Calculated properties

Within r2SCAN+rVV10, one He atom in amorphous SiN:H containing 20 at.% hydrogen (modeled as Si<sub>44</sub>N<sub>62</sub>H<sub>26</sub>) (at the saddle point, passing through a ring of 6 Si and 6 N at one cell's bottleneck, centered 1.65 Å from the nearest atom of the glass before gas insertion, closest approach He to H 1.76 Å) (remark: the glass is a bond-switching model) is found to have a guest harm. vib. freq. (highest, glass fixed) of 700 cm⁻¹ and a 2nd largest harmonic wavenumber of the guest species with the host immobilized of 510 cm⁻¹.

Within r2SCAN+rVV10, the polar Pca2₁ phase of Hf<sub>0.5</sub>Zr<sub>0.5</sub>O<sub>2</sub> with 6.25 cat.% Mg and compensating vacancies on 3.12% of O sites ((111) film, 0% epitaxial strain, one Hf<sub>15</sub>Zr<sub>15</sub>Mg<sub>2</sub>O<sub>62</sub> SQS supercell) is found to have an effective coordination number of oxygen of 3.4 and an average bond length of O of 2.129 Å.

MoCl<sub>4</sub>(g) + 2 CH<sub>3</sub>CH<sub>2</sub>OH(g) → Mo(s) + 2 CH<sub>3</sub>CHO(g) + 4 HCl(g) was studied in optB88-vdW//rev-vdW-DF2 (remark: this method missed its lab check, putting depositions too far uphill), where its reaction energy without zero-point or thermal corrections equals 2.48 eV, its free energy of reaction, ΔG<sub>r</sub>, at 200 °C and a partial pressure of 1 bar for each gas equals 0.09 eV, its free energy of reaction, ΔG<sub>r</sub>, at 300 °C and a partial pressure of 1 bar for each gas equals -0.30 eV and its free energy of reaction, ΔG<sub>r</sub>, at 400 °C and a partial pressure of 1 bar for each gas equals -0.70 eV.

the gas-phase dissociation Ru(allyl)(CO)3⁻ → Ru(CO)3⁻ + allyl was studied in ωB97M-V//ωB97X-D3(BJ) (remark: not checked against measurements; far from the other functionals), where its dissociation energy D_0 equals 3.01 eV.

Substitutional Ni on the Nb site in trigonal niobium subnitride (space group P-31m, no. 162) was studied in r²SCAN, where its partial charge on nickel from Bader analysis equals -0.02 e, its Ni magnetic moment equals 0.0 μB, its trace of the relaxation volume tensor equals -3.4 Å³ and its shortest nickel-nitrogen distance equals 1.98 Å.

Within r2SCAN with semicore states, an O atom (bonded to 2 In and 1 Zn at 1.97 to 2.15 Å) in a-InGaZnO<sub>4</sub> at a low density of 5.53 g/cm³ (pristine, quenched model 1) (remark: such values missed their lab check; a learned potential made the glass) is found to have a ¹⁷O C_Q of 5.75 MHz.

Within r2SCAN+rVV10, the TaN/Ga<sub>0.67</sub>Sc<sub>0.33</sub>N/TaN stack in short circuit ((0001)-oriented wurtzite film, Ta-terminated (111) electrodes) (8 cation planes thick, ordered alloy with zigzag chains of the rarer cation, rock-salt TaN strained to fit the film, single domain, planes counted from the interface that the polarization points away from) (remark: not checked against measurements; the electrode is strained by up to 6.5%; an interface reacted) is found to have a mean cation Bader charge q<sub>Bader</sub> in cation plane 1 of 0.84 e, a mean cation Bader charge q<sub>Bader</sub> in cation plane 2 of 1.70 e, a mean cation Bader charge q<sub>Bader</sub> in cation plane 3 of 1.70 e, a mean cation Bader charge q<sub>Bader</sub> in cation plane 4 of 1.70 e, a mean cation Bader charge q<sub>Bader</sub> in cation plane 5 of 1.70 e and a mean cation Bader charge q<sub>Bader</sub> in cation plane 6 of 1.68 e.

The reaction Al(Me2amd)2* + H(Me2amd)(g) → Al(Me2amd)3* + H* (on O) (Me2amd = N,N'-dimethylacetamidinate) at a top Al atom (originally bonded to 3 O) on clean (0001) facet of α-Al<sub>2</sub>O<sub>3</sub> (surface area of 1.37 nm² per cell) was studied in r2SCAN+rVV10 (remark: not checked against measurements; a state may be metastable), where its reaction energy ΔE for taking up the ligand equals 0.02 eV.

Within HSE06 on r2SCAN geometries, a Zn atom (bonded to 4 O; 3.73 Å from the defect) at an O vacancy holding two H (charge 0; as two H on metals; the missing O was bonded to 3 In; nearest metals In at 2.0 Å, In at 2.3 Å, In at 2.8 Å, Zn at 3.5 Å and Zn at 3.6 Å) in a-InZnO (In:Zn = 1:5) (remark: such values missed their lab check; a learned potential made the glass) is found to have a C_Q (e²qQ/h) of ⁶⁷Zn of -18.2 MHz.

an Ru atom occupying an Ni site in amorphous Ni<sub>55</sub>W<sub>45</sub> (site-averaged) was studied in r²SCAN (remark: not checked against measurements; a learned potential made the glass; only 2 sites gave a value; sites were chosen for an easy hop of the host's atom), where its migration barrier into a neighboring Ni vacancy equals 0.22 eV.

the aqueous cleavage of the Zn-O bond of Zn(OH)(H2O)2-OZn(OH)(H2O)2 (a cluster model of an oxide of In, Ga, Zn or Sn, such as IGZO or ITO) by water (helped by NH3) (microsolvated by 3 additional H2O, c(etchant) = 1 mol/L, bond hydrolysis) was studied in LC-ωPBE-D3(BJ)/SMD//B3LYP-D4 (remark: this method missed its lab check; the metal has fewer neighbors than in many solids, so may react far more easily than its film; the metal may hold too few waters; ωB97M-V's barriers on metals are below measured ones; forms with a further bridge, which can be much lower, were left out), where its activation free energy at 25 °C (largest rise from the reactants or any earlier minimum, on or off the pathway) equals 70.2 kJ mol⁻¹ and its base-10 logarithm of the per-bond Eyring rate in s⁻¹ at 25 °C and an etchant concentration of 1 mol L⁻¹ equals 0.5.

Substitutional Ge on the N site in wurtzite aluminium nitride (space group P6<sub>3</sub>mc, no. 186) (charge 0, spin 1/2, about C1 symmetry, nucleus: N with 4 Al at 1.88 to 1.91 Å, 3.14 Å from the atom with the most spin, mean of 2 alike) was studied in HSE, where its spin-up minus spin-down p occupation in the atom's PAW sphere equals 0.048 electrons.

Within r2SCAN+rVV10, Ag adatom on Ag(111), 3% biaxial compression is found to have a nearest-neighbor Ag distance at the lowest-energy site of 2.72 Å, an adatom height at the lowest-energy site, relative to the outermost atom of the clean surface of 2.14 Å, a Bader charge at the lowest-energy site of 0.03 e, an adatom local spin magnetic moment, magnitude, by Hirshfeld analysis at the energetically most favorable site of 0.00 μB and a hcp−fcc hollow-site energy difference of 0.001 eV.

the gas-phase dissociative ionization e⁻ + AlMe2(OiPr) → AlMe2 + OiPr⁺ (rearranged) + 2 e⁻ was studied in PBE0-D3(BJ)//ωB97X-D3(BJ) (remark: not checked against measurements), where its thermodynamic threshold energy at 0 K equals 10.45 eV.

Within PBE0-D3(BJ)//ωB97X-D3(BJ), the dissociation of gaseous CoCl into Co and Cl atoms (remark: not checked against measurements; the double hybrid and the other functionals disagree) is found to have a bond cleavage energy at 0 K of 3.88 eV.

an isolated pair of neutral Si and Pd atoms (lowest electronic state found, spin-unrestricted) was studied in scalar-relativistic r2SCAN, where its N↑ − N↓ at 0.2 Å separation equals 0.00, its N↑ − N↓ at 0.25 Å separation equals 0.00, its N↑ − N↓ at 0.3 Å separation equals 0.00, its N↑ − N↓ at 0.35 Å separation equals 2, its N↑ − N↓ at 0.4 Å separation equals 2 and its N↑ − N↓ at 0.45 Å separation equals 2.

Within r2SCAN+rVV10, the reaction B-N + HF → B-F + H-N of one molecule with one B-N bond in amorphous Si<sub>28</sub>B<sub>24</sub>N<sub>54</sub>C<sub>8</sub>H<sub>10</sub> cell representing SiBCN with 8 at.% H (scission of one typical 1.46 Å bond, first shell of attacked B: 3 N, of departing N: 1 B + 2 Si, N-centered angles involving this bond 81° and 83°) (remark: not checked against measurements; the glass is a bond-switching model; this glass's gap and easiest reactions may be those of defects) is found to have an energy of the unreacted molecule adjacent to the bond vs. the isolated molecule and guest-free glass of 0.73 eV.

Within r2SCAN+rVV10, one Ar atom in vitreous HfO<sub>2</sub> (solute at rest in its lowest-energy site in one amorphous cell, centred 2.34 Å from the nearest atom of the solute-free host, minimum solute–host separation r(Ar–O) = 2.57 Å) (remark: a learned potential made the glass; bonds of the glass change) is found to have a Bader atomic charge Q(Ar) of -0.04 e, a largest shift in position of a host atom of 0.73 Å and a glass strain energy of 0.48 eV.

Mn in place of one Ta atom in the top plane of the Ta(110) surface was studied in BEEF-vdW on rescaled rev-vdW-DF2 geometries (remark: the same calculation in rev-vdW-DF2 missed its lab check on pure metals; a lower magnetic state may have been missed; reference state: a lower magnetic state may have been missed), where its solute segregation energy (zero at the corresponding site 4.6 Å deep, negative where this site is more stable) equals 0.05 eV.

a slab model of the tetragonal ZrO<sub>2</sub> (112) surface (P42/nmc, free-standing, 8 cation layers) (indices referred to a 3.6 × 3.6 × 5.2 Å cell, 1 O adsorbed as peroxide per 37 Å² surface cell on each side) was studied in r2SCAN+rVV10 (remark: not checked against measurements), where its mean metal–ligand bond distance ⟨d⟩ in metal layer 1 numbered from the surface and averaged over the two faces equals 2.116 Å, its mean metal–ligand bond distance ⟨d⟩ in metal layer 2 numbered from the surface and averaged over the two faces equals 2.154 Å, its mean metal–ligand bond distance ⟨d⟩ in metal layer 3 numbered from the surface and averaged over the two faces equals 2.185 Å and its mean metal–ligand bond distance ⟨d⟩ in metal layer 4 numbered from the surface and averaged over the two faces equals 2.143 Å.

Within r²SCAN, antipolar Pbca HfO<sub>2</sub> with a cation-site Y fraction of 6.25% and O-site vacancy fractions of 1.56% compensating plus 1.56% uncompensated (fully relaxed, single Hf<sub>30</sub>Y<sub>2</sub>O<sub>62</sub> SQS) (remark: not checked against measurements) is found to have a shortest lattice parameter of the pseudocubic cell of 5.037 Å, a second-longest pseudocubic lattice parameter of 5.076 Å and a max(a<sub>pc</sub>, b<sub>pc</sub>, c<sub>pc</sub>) of 5.245 Å.

Within rev-vdW-DF2//r2SCAN+rVV10, 1,3-dimethylimidazol-2-ylidene adsorbed on α-cristobalite SiO2(101) with 4.9 single silanols per nm² (coverage 0.61 per nm², reacted: C5H9N2 (with H from the surface, unbound)) (remark: the same calculation in r2SCAN+rVV10 missed its lab check) is found to have a reactive adsorption energy relative to the gas-phase molecule (negative = exothermic) of -1.75 eV.

Within rev-vdW-DF2, the sublimation Ga2(C5H8N3)2(Me)4(s) → Ga2(C5H8N3)2(Me)4(g) (C5H8N3 has SMILES C1CN2CC[N-]C2=N1) (molecular crystal (hypothetical), prototype: Al analogue, space group: P-1, f.u. per primitive cell: 2, disorder: approximated by an ordered model) (remark: this method missed its lab check on differences between like compounds; this functional's sublimation energies depend on the pseudopotentials) is found to have a static-lattice sublimation energy of 144.3 kJ mol⁻¹, a Δ<sub>sub</sub>H at 298 K (approximated by static Δ<sub>sub</sub>E − 2RT) of 139.4 kJ mol⁻¹, an intermolecular cohesive energy (molecules fixed in their crystal conformation) of 156.1 kJ mol⁻¹ and a monomer relaxation energy E(optimized) − E(crystal geometry) of -11.8 kJ mol⁻¹.

Within r2SCAN+rVV10, Ca and Hf co-doped wurtzite GaN (16.7% and 16.7% of cation sites, respectively) ((0001) film, ε<sub>xx</sub> = ε<sub>yy</sub> = -2%, single SQS cell (Ga<sub>32</sub>Ca<sub>8</sub>Hf<sub>8</sub>N<sub>48</sub>), single ferroelectric domain) is found to have a clamped-ion piezoelectric constant e33 of -0.89 C/m2, an ionic contribution to the piezoelectric coefficient e33 of 1.77 C/m2 and a clamped-ion component C33 of the elastic tensor of 380 GPa.